trigonal Pt<sub>2</sub>NiCuAl<sub>6</sub> (P3m1, no. 156), (11-20) face, thickness t = 4.1 Å by r²SCAN -> surface energy 1.57 J/m²
orthorhombic In<sub>2</sub>GaAl<sub>2</sub>As<sub>5</sub> (Imm2, no. 44), (010) face, thickness t = 4.1 Å by HSE -> surface energy 0.53 J/m²